Simulation summary

DFT (PBEsol) run on hexagonal CrSi2 finished: formation energy = -0.5 eV/atom; vs experimental value: formation enthalpy -77.4 kJ/mol, or -0.2674 eV/atom (298.15 K)
r²SCAN+D4 run on tetragonal LiCu2SbS4 (I-42m, no. 121) finished: hole mass (harmonic mean over directions) = 0.359 m_e, energy of mixing from Cu3SbS4 and Li3SbS4 in the I-42m structure = 5.345 meV/atom
DFT-LDA run on VCu (P21/m) (remark: doubtful) finished: mean Fermi velocity = 2.906 10⁵ m/s
HSE06 hybrid DFT run on monoclinic K2CdBr2Cl2 (C2/m, no. 12), -0.75% equibiaxial strain in (001) finished: volume = 31 Å³/atom